Computed values

The reaction [C6H4N3]* + Hf(NMe2)4 → NMe2* + [C6H4N3]Hf(NMe2)3 (Hf(NMe2)4 = tetrakis(dimethylamido)hafnium) at a full inhibitor layer of benzotriazole (bound by benzotriazole + OH* → C6H4N3* + H2O; 2.1 per nm²), less one molecule per cell, on amorphous SiO2 with 4.1 OH per nm² (1.45 nm² cell) was studied in rev-vdW-DF2//r2SCAN+rVV10 (remark: not checked against measurements; an unconfirmed saddle; one patch of a glass that a learned potential made; the reference layer relaxed to a lower form; the slab has a lower form), where its transition-state energy relative to the separated reactants equals -0.44 eV and its surface reaction barrier starting from the adsorbed state equals 0.30 eV.